PBEsol ΔSCF on r2SCAN+rVV10 geometries gives an O atom (bonded to C and Ti, and to Ru of the surface; one of 3 alike) of intact adsorbed Ti(OiPr)4 on uncovered (0001) face of ruthenium (areal coverage of 0.63 per square nanometer) (remark: not checked against measurements) a core-level O 1s binding-energy shift (relative to O bonded to C and Ti in gaseous Ti(OiPr)4, after adding the adsorbate-free surface's work function) of 0.47 eV.

G0W0@ωB97X-D3(BJ)//ωB97X-D3(BJ) predicts that gaseous GeH2I2 (name: diiodogermane) has a binding energy of the occupied level numbered 1 from the HOMO, degenerate sets counted once of 9.7 eV, a binding energy of the occupied level numbered 2 from the HOMO, degenerate sets counted once of 10.1 eV, a binding energy of the occupied level numbered 3 from the HOMO, degenerate sets counted once of 10.3 eV, a binding energy of the occupied level numbered 4 from the HOMO, degenerate sets counted once of 11.9 eV, a binding energy of the occupied level numbered 5 from the HOMO, degenerate sets counted once of 12.4 eV and a binding energy of the occupied level numbered 6 from the HOMO, degenerate sets counted once of 13.5 eV.

RPBE on rescaled PBEsol geometries gives an additional O atom in a-VN (begun with parallel moments, in one cell, at the most stable site, with nearby atoms V 1.94, V 1.99, V 2.07, V 2.29 Å away, without zero-point energy) (remark: not checked against measurements; the magnetic state may change with the impurity at a site; the glass itself settled at a site, which makes this unsure; a most stable site has a host atom moved to another place, and a lower one may have been missed; a learned potential made the glass) a solution energy per atom at the most stable site relative to triplet O2 gas of -2.95 eV.

RPBE on r2SCAN geometries gives Ir dissolved in Ni2Si (dinickel silicide) (space group Pnma) (rich limits from the elemental reference phases or the onset of spontaneous vacancy formation, neglecting secondary compound phases) (remark: not checked against measurements; the whole cell distorts, so it may depend on the cell's size; this route is in doubt) an equilibrium interstitial diffusion activation energy Q in the Ni-rich limit, measured from its lowest-energy site of 4.25 eV and an equilibrium interstitial diffusion activation energy Q in the Si-rich limit, measured from its lowest-energy site of 5.02 eV.

r2SCAN+rVV10 predicts that the band of the antisymmetric Si-B stretch of BH2 bonded to two Si (mixed with the motion of the slab's own bonds; one mode per cell) at the reacting site after the step B2H6(g) → BH3* + BH3(g) (at the two atoms of one dimer (bare Si and bare Si)) on otherwise H-covered Si0.25Ge0.75(001)-2×1 (2.5 nm² cell) (remark: the product may have lower forms) has a mean length of the bonds involved in the stretch of 2.237 angstrom, a longitudinal Cartesian force constant between the bonded atoms of 4.3 eV/Å² and a proportion of the band due to the named motion of 57 %.

transition-state theory on rev-vdW-DF2//r2SCAN+rVV10 predicts that the reaction O-H* + Ta(NMe2)5 → O-Ta(NMe2)4* + HNMe2 (first ligand exchange) on hydroxylated monoclinic HfO2(001), with 7.6 bridging OH per nm² (1.06 nm² cell) (remark: r2SCAN+rVV10 missed its lab check on barriers; crowded by its periodic images) has a log10 of the surface reaction rate constant in s⁻¹, starting from the adsorbed state, at 100 °C of 8.9, a log10 of the surface reaction rate constant in s⁻¹, starting from the adsorbed state, at 200 °C of 9.6, a log10 of the surface reaction rate constant in s⁻¹, starting from the adsorbed state, at 300 °C of 10.0 and a log10 of the surface reaction rate constant in s⁻¹, starting from the adsorbed state, at 400 °C of 10.3.

RPBE//rev-vdW-DF2 predicts that CH3CCHC* → CH2CCHC* + H* on Ir(100) has an activation barrier relative to the adsorbed reactant of 0.86 eV.

RPBE at r2SCAN's lattice gives the calcium-nitrogen pair (Ca_Zr–N_O) in monoclinic zirconia (space group P2_1/c) (C1-symmetric defect at the 3-fold O site, q = +1) a N–O bond length at the defect of 1.266 angstrom.

r2SCAN molecular dynamics gives a recoiling W atom in WS2 (2H polytype, bonded to 6 S, 150-atom cell at 0 K, at r2SCAN+rVV10's lattice, kicked along [-1 0.73 0.27 -0.02], 55° from pointing at a bonded neighbour, on a line that passes 0.8 Å from the W atom 3.1 Å ahead) a maximum kinetic energy of any atom other than the PKA at a recoil energy of 6.91 eV of 0.4 eV, a maximum kinetic energy of any atom other than the PKA at a recoil energy of 11.9 eV of 1.9 eV, a maximum kinetic energy of any atom other than the PKA at a recoil energy of 17.2 eV of 4.2 eV, a maximum kinetic energy of any atom other than the PKA at a recoil energy of 20.6 eV of 5.9 eV, a maximum kinetic energy of any atom other than the PKA at a recoil energy of 24.8 eV of 8.1 eV and a maximum kinetic energy of any atom other than the PKA at a recoil energy of 29.7 eV of 10.7 eV.

r2SCAN gives the scandium-vacancy pair (Sc_La–V_La) in A-type lanthanum oxide (lowest-energy state along the hop path) (remark: a rival form or path lies close; an unsure charge correction; not checked against measurements) a relaxation volume for q = -3, EF at the VBM of 0.4 Å3 and a V_rel (q = -3, EF = CBM) of -0.5 Å3.

rev-vdW-DF2 on r2SCAN+rVV10 geometries gives one Ar atom in amorphous CaMgSi2O6 (at one cell's lowest site, centred 2.65 Å from the nearest atom of the undisturbed glass, closest contact Ar to Ca 2.78 Å) (remark: not checked against measurements; a learned potential made the glass) a ΔE_sol (free gas → dissolved state, negative if exothermic) of 0.78 eV.

ωB97X-D3(BJ) gives the gas-phase insertion TaH3Cp2 + SiHCl → TaH2(SiH2Cl)Cp2 a d(Ta–H) of the broken bond in the product of 3.44 angstrom, a residual Ta···H Mayer bond order in the product after cleavage of that bond of 0.00, a Ta–Si internuclear separation for the product's new bond of 2.52 angstrom, a Mayer bond order of the product's new tantalum–silicon bond of 0.95, a Si–H internuclear separation for the product's new bond of 1.49 angstrom and a Mayer bond order of the product's new silicon–hydrogen bond of 0.95.

collision-limit rate theory on PBE0-D3(BJ)//ωB97X-D3(BJ) gives the gas-phase ligand exchange HfH3I + AlH3 → HfH4 + AlH2I (remark: not checked against measurements; no saddle was found, and the real rate may be far lower; the pair may be trapped as a complex) a log10 rate constant (upper bound, cm3 molecule-1 s-1, 100 °C, high-P limit) of -16.9, a log10 rate constant (upper bound, cm3 molecule-1 s-1, 200 °C, high-P limit) of -15.3, a log10 rate constant (upper bound, cm3 molecule-1 s-1, 300 °C, high-P limit) of -14.3 and a log10 rate constant (upper bound, cm3 molecule-1 s-1, 400 °C, high-P limit) of -13.5.

optB88-vdW//rev-vdW-DF2 gives AlH(CH3)2 adsorbed on Al-terminated θ-CuAl2(001) precovered with 1.1 iPr-amd per nm² (1.83 nm² cell, iPr-amd: N,N'-diisopropylacetamidinate) (remark: the same calculation in rev-vdW-DF2 missed its lab check on clean surfaces) an adsorption energy E_ads (negative = bound) of -1.65 eV.

r2SCAN on r2SCAN+rVV10 geometries predicts that a C atom (in C5H5MgO3; bonded to H and 2 C; C-C 1.36 to 1.46 Å) of the adsorbed product of the step O-Mg(C5H5)* + O3 → O-Mg(C5H5O3)* (earlier: MgCp2 binds at O-H and loses Cp as CpH) on OH-terminated MgO(111) with a bridging OH density of 13.1 nm⁻² (areal coverage of 1.09 per square nanometer) (remark: the product may have lower forms) has a net Bader charge of the carbon atom in the ground state of -0.08 e, a Bader atomic charge q(C) in the core-hole final state, hole charge counted of -1.19 e and a core-hole-induced increase in the adsorbate's Bader electron count (overestimates CT) of 0.11.

r2SCAN gives an O atom (bonded to 4 Zn; 3.26 Å from the defect) at an O vacancy holding one H (charge +1; as H on metal; the missing O was bonded to 4 Zn; nearest metals Zn at 1.9 Å, Zn at 1.9 Å, Zn at 2.1 Å, Zn at 2.6 Å and Zn at 3.2 Å) in a-In-Zn-O (cation ratio In:Zn = 1:5) (remark: such values missed their lab check; a learned potential made the glass; the sign means little, as η is near 1) a ¹⁷O quadrupole coupling constant (C_Q) of 2.59 MHz and an electric field gradient asymmetry parameter of 0.93.

G0W0@ωB97X-D3(BJ)//ωB97X-D3(BJ) predicts that gaseous CoCp(C2H4) (name: (cyclopentadienyl)(ethylene)cobalt) (remark: not checked against measurements) has a binding energy of the occupied level numbered 7 from the HOMO, degenerate sets counted once of 9.4 eV, a binding energy of the occupied level numbered 8 from the HOMO, degenerate sets counted once of 9.6 eV, a binding energy of the occupied level numbered 9 from the HOMO, degenerate sets counted once of 9.8 eV, a binding energy of the occupied level numbered 10 from the HOMO, degenerate sets counted once of 10.5 eV, a binding energy of the occupied level numbered 11 from the HOMO, degenerate sets counted once of 10.9 eV and a binding energy of the occupied level numbered 12 from the HOMO, degenerate sets counted once of 11.1 eV.

PBEsol on r2SCAN geometries predicts that Rh interstitial in a-Nb2O5 (Fermi level at the middle of the band gap) (remark: not checked against measurements; a learned potential made the glass) has a lowest-energy charge state of 3 e.

r2SCAN predicts that an O atom (bonded to 1 In and 2 Ga; 2.71 Å from the defect) at an O vacancy (charge +2; the missing O was bonded to 1 In and 2 Ga; nearest metals Ga at 2.0 Å, In at 2.4 Å, Ga at 3.0 Å, Ga at 3.1 Å and Ga at 3.2 Å) in amorphous oxide with a metal composition of In:Ga:Zn = 1:2:1 (remark: not checked against measurements; a learned potential made the glass; without the cell's charged background, about 0.2 eV higher per unit of positive charge; with the core hole its sign may differ) has an initial-state chemical shift of the O 1s binding energy from its mean in the defect-free film of 0.04 eV and a ΔEB(O 1s, initial state) with respect to the same site in the defect-free cell of 0.43 eV.

r2SCAN predicts that Mg replacing Hf in the TiN(001)/m-HfO2(010)/TiN(001) stack with 7.5 additional O per square nanometre (within the monoclinic HfO2 layer, d = 3.1 Å from the electrode's outermost plane, interface 1, 7 O neighbours, 9.4×10¹³ cm^-2) (remark: one site in one model) has a defect-induced gain in Bader electrons of the electrode of -0.67, a nearest-neighbor distance of the Mg atom, to O of 2.020 angstrom and a net atomic charge of Mg from Bader analysis of 1.77 e.

r2SCAN on HSE06 geometries gives the vacancy-vacancy pair (V_O–V_O) in θ-alumina (space group C2/m) (charge -1, spin 1/2, on the O site with 3 Al at a mean 1.83 Å and the O site with 3 Al at a mean 1.79 Å, about C1 symmetry, nucleus: Al with 3 O at 1.81 to 1.91 Å, 2.93 Å from the atom with the most spin) (remark: the isotropic part lacks core polarization) a ²⁷Al Fermi contact coupling A_iso of 31.7 MHz and a ²⁷Al anisotropic hyperfine constant b (A∥ = a + 2b) of 16.0 MHz.

rev-vdW-DF2 gives subsurface N_i in Rh(100) (6 N* per cell, areal density 10.4 nm⁻², weakest-binding one moved to its minimum-energy site in the first 2.15 Å under the surface, other N* staying adsorbed) (remark: a whole plane shifted sideways, so it may depend on the slab's size; metastable, as a structure with one of the layer's atoms under the surface lies lower) a vibrational wavenumber of N in the frozen host (lowest of its three modes) of 503 1/cm, a median of the three nitrogen vibration frequencies in the rigid-lattice approximation of 600 1/cm and a highest of the three N normal-mode frequencies in a rigid host of 689 1/cm.

r2SCAN+rVV10 gives Fe-substituted wurtzite AlN (25% cation-site substitution) (zero stress, one Al36Fe12N48 special quasirandom structure (SQS)) (remark: the gap is narrow, which makes responses unsure; an electronic state is unsure) an effective polar phonon frequency perpendicular to c of 632 1/cm and an effective polar-mode frequency along the c-axis of 574 1/cm.

r2SCAN with HSE06 band edges predicts that a substitutional tin impurity at the phosphorus site (Sn_P) in Al3InP4 (space group P-43m) (ordered alloy, at the chemical-potential limit that minimizes the defect formation energy, μ_Sn = 0 eV and μ_P = -0.76 eV referenced to the elements) (remark: an unsure finite-size correction; not checked against measurements) has an E_form at the VBM (q = +3) of 1.94 eV.